With PBEsol, we obtain for Br4 Ge1 K2 in C2/m (biaxially strained by +0.5% in the (001) plane) (remark: without LO-TO splitting) a top optical phonon of 153 cm⁻¹.
With rVV10, we obtain for Pt2 S2 Se4 Ti1 in P3m1 (remark: without LO-TO splitting) a top optical phonon of 299 cm⁻¹.